DFT results

Formula; Symmetry; Case; Functional; Bader charge of F (ground state) [e]
indium gallium zinc oxide; P2/m; interstitial F neighboring interstitial F, Ga and Zn ordered in rows, charge 0, on the O site with 2 Ga at 1.89 to 1.90 Å and 2 Zn at 1.99 to 2.34 Å, atom: F with 2 Ga at 1.92 to 1.94 Å, 1 Zn at 2.30 Å, 1 F at 2.42 Å and 4 O at 2.43 to 2.47 Å, part of the defect; r2SCAN meta-GGA; -0.79